Simulation summary

At the MS-B86bl level, Al3Ga2As3Sb2 [Imm2] shows an average electron effective mass of 0.11 m₀.
At the HISS+SOC level, BeCs4P2 [R-3m] shows an average electron effective mass of 0.35 m₀.
According to N12, TlCs4Cl5 [I4] (remark: doubtful) has an average electron effective mass of 0.98 m₀.
According to r2SCAN, Pb2Sr2NaB3N6 [Fmmm] has an average electron effective mass of 0.48 m₀.
According to r2SCAN, Cs2Ti2Te3Se [P1] (remark: doubtful) has an average electron effective mass of 1.81 m₀.
According to r2SCAN+rVV10, Al2Si2TeSe [P2/m] (remark: doubtful) has an average electron effective mass of 0.75 m₀.
According to optB88-vdW, a two-dimensional crystal of MoWSSe3 [P2/m] (1 ML) has an average electron effective mass of 0.47 m₀.
According to PBEsol, Mg2Ge2PSbAs2 [C2] has an average electron effective mass of 0.09 m₀.
According to PBEsol, SrAu2SnS4 [I222] (remark: doubtful) has an average electron effective mass of 0.40 m₀.
At the rVV10 level, a two-dimensional crystal of PbCa2I6 [P-31m] (1 ML) shows an average electron effective mass of 0.71 m₀.
According to PBEsol, Y4Cd2MgZnAs4O4 [I-42m] has an average electron effective mass of 1.02 m₀.
At the PBEsol level, GaAgSTe [I212121] shows an average electron effective mass of 0.08 m₀.
At the HSEsol level, CrCsTe2 [R-3m] shows an average electron effective mass of 0.27 m₀.
According to r2SCAN, Al2Tl2Li4SeS7 [P1] has an average electron effective mass of 0.44 m₀.
At the MS2 level, Al2SiS [I-42d] shows an average electron effective mass of 0.35 m₀.
At the LDA (VWN) level, LaH2I [P-3m1] shows an average electron effective mass of 1.12 m₀.
At the r2SCAN+SOC level, Zn3Mg2SSe4 [Cm] shows an average electron effective mass of 0.17 m₀.
According to HSE06+D3(BJ), a two-dimensional crystal of TiCl2 [R3m] (thickness of 4 layers) has an average electron effective mass of 1.21 m₀.
At the PBEsol+D3 level, CsClF6 [R-3m] (remark: doubtful) shows an average electron effective mass of 2.27 m₀.
At the TASK level, HgZnBeCdTe4 [I-4] (remark: doubtful) shows an average electron effective mass of 0.16 m₀.
According to GLLB-SC, HgCd5S3Te2Se [Cm] has an average electron effective mass of 0.10 m₀.
At the HISS level, orange HgI2 [I41/amd] shows an average electron effective mass of 0.26 m₀. Experimentally, HgI2 (phase not stated) has an electron mass of 0.37 m_e (single crystal, in the basal plane, 1.2 K, cyclotron resonance).
At the HSE06+D3 level, a two-dimensional crystal of MgI2 [P3m1] (thickness of 2 layers) shows an average electron effective mass of 0.38 m₀.
According to PBEsol, Sr2Ba2SeTe3 [Cmmm] (remark: doubtful) has an average electron effective mass of 0.36 m₀.
According to r2SCAN, Ti3ZrZn2O10 [Cm] (remark: doubtful) has an average electron effective mass of 2.80 m₀.
According to PBEsol+D3(BJ), NaBaHgBi [F-43m] (remark: doubtful) has an average electron effective mass of 0.44 m₀.
According to TPSS, Pb5SSe3Te [I4mm] has an average electron effective mass of 0.59 m₀.
At the PBEsol level, Al2GaIn3AsP5 [Cm] shows an average electron effective mass of 0.11 m₀.
At the r2SCAN+D3(BJ) level, H2AlCl5 [P1] shows an average electron effective mass of 0.51 m₀.
At the rVV10 level, a sheet of GeSe [R-3m] (4 layers) (remark: doubtful: the gap is so narrow that the bands may be inverted) shows an average electron effective mass of 0.13 m₀.
At the BEEF-vdW level, SnAg2BeTeS3 [P1] shows an average electron effective mass of 0.14 m₀.
According to r2SCAN+D4, AuNa2Rb3Sb2 [R-3m] has an average electron effective mass of 0.21 m₀.